At the PBE level, MnCo2Ni (space group Pmm2, No. 25) shows a V/N of 11 Å³ per atom. According to vdW-DF-cx, Ga2In2AsSb3 (space group Cm) has a formation energy from the elements of -0.1 eV atom⁻¹. According to HSE06@PBE, the (10-10) surface of w-BN (space group P63mc) (8.9 Å film) has a CBM depth below vacuum of 2.0 eV. In the lab, BN (cubic, F-43m) shows an electron affinity of -0.3 eV. At the r2SCAN level, the (11-20) facet of CoAl3 (space group R-3m, No. 166) (4.2 Å thick layer) shows a vacuum work function of 4.2 eV.